First-principles data

GFN1-xTB (tight binding) gives ordered Si<sub>0.125</sub>Ge<sub>0.875</sub> (P-43m) (-0.8% (111) biaxial strain) a volume per atom of 23.8 Å^3/atom.

PET-MAD-S 1.6 (machine-learned potential) predicts that ordered In<sub>0.25</sub>Al<sub>0.75</sub>Sb (Pmm2) has a volume per atom of 29.4 Å^3/atom.